First-principles data

1. Pb2AlTaO6 [P4/mmm]: DFT-PBEsol orientationally averaged effective hole mass (harmonic average) 0.489 mₑ
2. ordered WSe1.5S0.5, atomically thin sheet: r²SCAN+rVV10 orientationally averaged effective hole mass (harmonic average) 0.431 mₑ
3. BaSrZr2O6 [No. 25], [100] axis strained uniaxially by -2%: DFT-PBEsol (remark: doubtful) orientationally averaged effective hole mass (harmonic average) 1.423 mₑ
4. Na6Cl5Br [No. 65], (010) in-plane biaxial strain of -1.5%: DFT-PBE (remark: doubtful) orientationally averaged effective hole mass (harmonic average) 1.329 mₑ